BiP2S6Tl in P2_1; r2SCAN; average Bader volume of Tl 30.6 Å^3; average Bader volume of Bi 22.4 Å^3; average Bader volume of P 10.9 Å^3; average Bader volume of S 29.1 Å^3
C11H9NO2Se in P-1; r²SCAN+rVV10; average Bader volume of C 11.2 Å^3; average Bader volume of H 6.1 Å^3; average Bader volume of O 19.3 Å^3; average Bader volume of N 16.4 Å^3; average Bader volume of Se 11.6 Å^3
LiMnNaSe2 in P3m1; r2SCAN; average Bader volume of Na 9.8 Å^3; average Bader volume of Li 3.6 Å^3; average Bader volume of Mn 15.4 Å^3; average Bader volume of Se 40.0 Å^3
Br6SrTl4 in R-3c; r²SCAN+rVV10; average Bader volume of Tl 32.8 Å^3; average Bader volume of Sr 18.2 Å^3; average Bader volume of Br 38.1 Å^3
Pd3Si2Y2 in C2/m; r2SCAN; average Bader volume of Y 15.3 Å^3; average Bader volume of Pd 20.4 Å^3; average Bader volume of Si 17.5 Å^3
CsTmS2 in P63/mmc; r²SCAN+rVV10; average Bader volume of Cs 34.0 Å^3; average Bader volume of Tm 14.6 Å^3; average Bader volume of S 30.9 Å^3
CeTe6Y in Amm2; r²SCAN+rVV10; average Bader volume of Ce 21.1 Å^3; average Bader volume of Y 16.4 Å^3; average Bader volume of Te 34.6 Å^3
Al2Co in P4/mmm; r2SCAN; average Bader volume of Co 26.6 Å^3; average Bader volume of Al 8.6 Å^3
La4Sn8Zn in Pmm2; r2SCAN; average Bader volume of La 24.6 Å^3; average Bader volume of Zn 17.9 Å^3; average Bader volume of Sn 32.3 Å^3
CrPt9Ga2 in P4/mmm; r2SCAN; average Bader volume of Cr 9.4 Å^3; average Bader volume of Pt 16.5 Å^3; average Bader volume of Ga 10.3 Å^3
Co3Ge3H2Zr3 in P-62m; r2SCAN; average Bader volume of Zr 13.0 Å^3; average Bader volume of Co 13.5 Å^3; average Bader volume of Ge 17.8 Å^3; average Bader volume of H 4.3 Å^3
NiPt8 in I4/mmm; r2SCAN; average Bader volume of Ni 9.8 Å^3; average Bader volume of Pt 15.6 Å^3